a-Si₃N₄ with 4.3 NH₂/nm² and 4.3 NH/nm², inhibitor layer of butanethiol (bound by BuSH + NH2* → C4H9S* + NH3), 1.16 nm² cell by ωB97M-V//r2SCAN+rVV10 (remark: r2SCAN+rVV10 missed its lab check on layers' densities and losses; one patch of a glass that a learned potential made; the slab has a lower form; this layer may not form) => full-layer coverage, until sites run out or further molecules gain over 0.5 eV less than the first 3.4 molecules per nm²
OH-terminated amorphous HfO₂ (6.7 OH nm⁻²), inhibitor layer of methoxytrimethylsilane (bound by SiMe3(OMe) + H* → SiC3H9* + CH4O), 1.19 nm² cell by rev-vdW-DF2//r2SCAN+rVV10 (remark: r2SCAN+rVV10 missed its lab check on layers' densities and losses; one patch of a glass that a learned potential made) => full-layer coverage, until sites run out or further molecules gain over 0.5 eV less than the first 2.5 molecules per nm²